At the optB88-vdW//rev-vdW-DF2 level, the reaction Rh(CH2CHCHCH2)(Cp)* → Rh(Cp)* + CH2CHCHCH2* on Rh(111) precovered with 12.7 H per nm² (1.57 nm² of surface per periodic cell) (remark: the same calculation in rev-vdW-DF2 missed its lab check on clean surfaces' barriers; no saddle was found on the path; the clean surface's value is doubtful) shows a peak energy shift ΔE_peak vs. the clean surface (proposed path, gas-referenced energies) of 1.79 eV.